rev-vdW-DF2 predicts that the surface reaction CH3C(C)CC(CH2)CH2* + O* ⟶ CH3C(C)CC(CH)CH2* + OH* on the Ru(10-15) slab (remark: not checked against measurements) has a reaction energy (each species adsorbed separately) of 0.31 eV.
RPBE//rev-vdW-DF2 predicts that the bond scission of adsorbed COOH that gives COH* and O* on molybdenum (111) (remark: not checked against measurements) has a reaction energy (each species adsorbed separately) of -0.34 eV.